Calculated properties

ScPO4 [P2/c]
functional: DFT-r2SCAN
directional harmonic mean hole mass ⟨1/m_h*⟩⁻¹: 1.943 mₑ

MgZnSeTe [R3m, #160]
functional: DFT-PBEsol
directional harmonic mean hole mass ⟨1/m_h*⟩⁻¹: 0.249 mₑ
Hill shear modulus: 18.16 GPa
E_Hill: 48.41 GPa
elastic tensor component C11: 80.72 GPa
elastic tensor component C12: 36.74 GPa

Na2SrBr4 [C2/m, #12]
functional: DFT-r2SCAN
remark: doubtful
directional harmonic mean hole mass ⟨1/m_h*⟩⁻¹: 2.634 mₑ

Mg3Zn2Se5 [C2/m]
functional: PBEsol+U
remark: doubtful
directional harmonic mean hole mass ⟨1/m_h*⟩⁻¹: 0.489 mₑ

ScSbSe3 [P2_1/m, #11]
functional: DFT-r2SCAN
directional harmonic mean hole mass ⟨1/m_h*⟩⁻¹: 0.585 mₑ

Cd3Mg3S5Te [P3m1, #156]
functional: r²SCAN+D4
directional harmonic mean hole mass ⟨1/m_h*⟩⁻¹: 0.347 mₑ

NaLi5Cl3Br3 [P1, #1]
functional: r²SCAN+rVV10
remark: doubtful
directional harmonic mean hole mass ⟨1/m_h*⟩⁻¹: 1.779 mₑ

NaPCO [R-3, #148]
functional: HLE17
remark: doubtful
directional harmonic mean hole mass ⟨1/m_h*⟩⁻¹: 2.789 mₑ